Simulation summary

SH- and H-passivated Ge(100)-2×1 (one of each per dimer, SH lining one side of the row and H the other), surface S atom (bonded to H and Ge, and to Zn of the adsorbate; 0.2 Å below the adsorbate-free surface's top heavy atom) beside the adsorbed product of the step S-H* + ZnEt2 → S-ZnEt* + C2H6, θ = 0.78 nm⁻² by r2SCAN+rVV10 (remark: the product may have lower forms) -> bond length S-H 1.35 Å, bond length S-Ge 2.29 Å, bond length S-Zn (to the adsorbate) 2.62 Å